Ca4GaNbO8 (space group P21/c), (10-1) surface, ending in NbO2 over Ca, from the bulk band edges by HSE06 hybrid DFT -> conduction band minimum below the vacuum level 2.15 eV
Sc3BiS6(100) surface (space group P2_1/m), terminated by S over Sc and S, from the bulk band edges by HSE06 hybrid DFT -> valence band maximum below the vacuum level 6.11 eV
Ac3Si2S8I (space group C2/c), antisite sulfur on the silicon sublattice by HSE06 hybrid DFT -> (2+/+) CTL above the VBM 1.28 eV, (2+/+) CTL below the CBM 2.73 eV, (+/0) CTL above the VBM 1.30 eV, (+/0) CTL below the CBM 2.71 eV, (0/2-) CTL above the VBM 1.90 eV, (0/2-) CTL below the CBM 2.11 eV
Si2ON2 (space group Cmc21), N and O on each other's sites, charge: 0 by r2SCAN meta-GGA -> energy cost of swapping two nearby atoms 2.26 eV